DFT results

- Te-doped BP (F-43m, 6.7×10²⁰ cm⁻³, 1.56% of P sites substituted), without spin-orbit coupling, periodic arrangement of neutral dopant atoms, undoped bulk r2SCAN cell dimensions: HSE06 on r2SCAN geometries (remark: not checked against measurements) dopant-induced VB edge shift (host-core reference) -0.024 eV, spectral weight retained by the valence band edge 99 %, Te character at the top of the valence band 1.1 %, CBM energy of the doped crystal relative to the pristine CBM, after alignment at the host cores -0.078 eV, Bloch character retained by the conduction band edge 97 %, tellurium character of the conduction band edge 3.5 %
- Mg-doped AlAs (F-43m, 6.25% of Al sites substituted, 1.4×10²¹ cm⁻³), without spin-orbit coupling, periodic arrangement of neutral dopant atoms, undoped bulk r2SCAN cell dimensions: LAK on r2SCAN geometries (remark: not checked against measurements) dopant-induced VB edge shift (host-core reference) 0.119 eV, spectral weight retained by the valence band edge 93 %, Mg character at the top of the valence band 1.2 %, CBM energy of the doped crystal relative to the pristine CBM, after alignment at the host cores 0.091 eV, Bloch character retained by the conduction band edge 98 %, magnesium character of the conduction band edge 1.0 %
- ZnTe (F-43m) with Li on 3.12% of the Zn sites (5.6×10²⁰ cm⁻³), periodic array of neutral dopants, at the undoped r2SCAN+rVV10 lattice, no spin-orbit coupling: LAK on r2SCAN geometries (remark: not checked against measurements) dopant-induced VB edge shift (host-core reference) 0.046 eV, spectral weight retained by the valence band edge 99 %, Li character at the top of the valence band 0.3 %, CBM energy of the doped crystal relative to the pristine CBM, after alignment at the host cores 0.061 eV, Bloch character retained by the conduction band edge 92 %, lithium character of the conduction band edge 0.0 %
- W-doped α-Ga₂O₃ (space group R-3c), 1.56% W on the Ga sublattice, 6.5×10²⁰ cm⁻³, without spin-orbit coupling, periodic arrangement of neutral dopant atoms, undoped bulk r2SCAN cell dimensions: DFT (r2SCAN) (remark: not checked against measurements) dopant-induced VB edge shift (host-core reference) -0.018 eV, spectral weight retained by the valence band edge 98 %, W character at the top of the valence band 0.1 %, VBM spin splitting (minority − majority) 0.005 eV